Simulation summary

MACE-MPA-0 (machine-learned potential) run on Zn2Se3O in Pn-3m (remark: doubtful: the cell and its end members may not have kept one structure) finished: mixing energy relative to ZnO2 and ZnSe2 in the Fm-3m structure = 113.2 meV/atom
MACE-MPA-0 (machine-learned potential) run on Zn4Se5O3 in P-43m, #215 (remark: doubtful: the cell and its end members may not have kept one structure) finished: mixing energy relative to ZnO2 and ZnSe2 in the Fm-3m structure = 129.6 meV/atom